{"formula": "B1 sodium iodide", "case": "external pressure of 3 GPa", "xc": "DFT-r2SCAN", "melting point [K]": 1426, "measured": "NaI (NaCl type, Fm-3m) at ambient pressure: melting point = 933 K"}